First-principles data

formula  space group  theory  remark  energy relative to the composition-weighted average of MgCu2Zn6 and MgAg2Zn6 in their C2/m forms [meV/atom]
MgCuAgZn6  Cm  r²SCAN  doubtful: it includes the strain energy of another functional's geometry  7.640